Computed values

At the GGA-PBEsol level, ordered Sc0.5In0.5N [No. 164] shows a Θ_D (elastic) of 629.2 K.
According to HSE06, Ca2Pt3Si [No. 166] has a lowest optical-branch frequency at the BZ center (negative for an imaginary mode) of 75.07 1/cm.
At the rev-vdW-DF2 level, Ba2CoAuN [No. 123] shows a DOS within ~0.2 eV of E_F of 0.481 states/eV per atom.
According to GGA-PBEsol, ordered Mg0.75Zn0.25Se0.25Te0.75 [No. 8] (under biaxial strain of +1.5% in the (100) plane) has a lowest optical-branch frequency at the BZ center (negative for an imaginary mode) of 39.05 1/cm.
According to PET-OMAD-S (machine-learned potential), CaRuGa2 [P4/mmm] has an elastic tensor component C44 of 66.85 GPa, a Poisson's ratio ν_H in the Hill approximation of 0.251, a polycrystalline longitudinal sound velocity of 4.902 km s⁻¹, a v_t (polycrystal) of 2.828 km s⁻¹ and a Θ_D (elastic) of 361.6 K.
At the HSE06+D3 level, CaClI [C2/m] shows a theoretical E_g (direct) of 5.380 eV.
At the LDA level, Ta3Ge2Si4 [No. 21] (remark: doubtful: it includes the strain energy of another functional's geometry) shows a formation enthalpy of -0.46 eV per atom.
According to SCAN, ordered BaGa0.5Al0.5 [No. 160] (under biaxial strain of +4.5% in the (0001) plane) (remark: doubtful) has a ⟨v_F⟩ of 2.521 10⁵ m/s.
According to PET-MAD-S 1.6 (machine-learned potential), CuGeAsTe [R3m] (remark: without LO-TO splitting) has a highest optical phonon frequency at Γ of 245 1/cm.
At the r²SCAN+SOC level, CsK2TlCl4 [P2/m] shows an electron band mass of 0.94 m_e.
According to r²SCAN, LuScN2 [No. 156] has a formation enthalpy of -2.12 eV per atom.
According to PBEsol+SOC, TiWP2 [No. 164] has a cell volume per atom of 14.4 Å³/atom.